Computed values

## a Σ13(510) grain boundary in Mo with S in hole 1 and C in hole 2
PET-MAD (a learned potential) results
E$_{seg}$ per defect: -2.27 eV
grain-boundary energy γ$_{GB}$: -1.18 J m⁻²
excess volume per unit grain boundary area: 0.678 angstrom